Crystal, Case, Functional, Remark, "Difference of the Se 3d binding energy from that of gaseous H2Se (the solid's counted from the valence band maximum of amorphous Si3N4, and the gas's from the vacuum level) [eV]"
SiO2-covered Si3N4, added Se atom (bonded to 1 N at 1.93 Å and 2 Si at 2.34 to 2.72 Å; 5.3 Å into the amorphous Si3N4 from the interface) at an N dangling bond (backed by two Si) with Se in place of the N (charge +2; 5.3 Å into the amorphous Si3N4 from the interface) in a stack, HSE06 ΔSCF, atoms' shifts narrowly missed their lab check; one small model of the interface, -6.76